Simulation summary

CsCuNiF6 (Imma)
functional: r²SCAN+U
maximum atomic magnetic moment μ_max: 1.63 μ_B
magnetic polarization J: 0.00 T
Fermi-level spin polarization magnitude: 100 %
energy of the lowest non-ferromagnetic order relative to the ferromagnetic state: -81 meV per magnetic atom

FeZrCl6 (P-31c)
functional: r²SCAN+U+rVV10
density: 2.98 g/cm^3
energy above the convex hull of competing phases: -5 meV atom⁻¹